Calculated properties

We ran r2SCAN+rVV10, for the best-conducting or the mean polarisation on SnSb2 (P4/nmm, tetragonal) and found that its energy of the first plasmon for the polarisation of highest conductivity or averaged over polarisations is 5.01 eV.
We ran r2SCAN+rVV10, for the best-conducting or the mean polarisation on PaC (Fm-3m) (remark: above a zero of ε1 at 1.11 eV that is too damped to count) and found that its energy of the first plasmon for the polarisation of highest conductivity or averaged over polarisations is 5.46 eV.
We ran r2SCAN, for the best-conducting or the mean polarisation on Ba2LaZnTe2 (P-3m1, trigonal) (wavelength: 633, thickness: 10) (remark: above a zero of ε1 at 1.86 eV that is too damped to count) and found that its energy of the first plasmon for the polarisation of highest conductivity or averaged over polarisations is 10.50 eV.
When CaMg4HgSi (P4/mmm, tetragonal) is calculated with r2SCAN, for the best-conducting or the mean polarisation (remark: above a zero of ε1 at 0.93 eV that is too damped to count), the energy of the first plasmon for the polarisation of highest conductivity or averaged over polarisations is 11.74 eV.
When Mg4Ga2SiB2 (P-6m2, hexagonal) is calculated with r2SCAN, for the best-conducting or the mean polarisation, the energy of the first plasmon for the polarisation of highest conductivity or averaged over polarisations is 15.10 eV.
We ran r2SCAN, for the best-conducting or the mean polarisation on h-W2N3 (remark: above a zero of ε1 at 1.01 eV that is too damped to count) and found that its energy of the first plasmon for the polarisation of highest conductivity or averaged over polarisations is 15.93 eV.
We ran r2SCAN, for the best-conducting or the mean polarisation on Al3Zr10N16 (R-3m, rhombohedral) and found that its energy of the first plasmon for the polarisation of highest conductivity or averaged over polarisations is 0.90 eV.
We ran r2SCAN, for the best-conducting or the mean polarisation on NiCu3Ga4Al4 (P-43m, cubic) (remark: above a zero of ε1 at 2.13 eV that is too damped to count) and found that its energy of the first plasmon for the polarisation of highest conductivity or averaged over polarisations is 15.92 eV.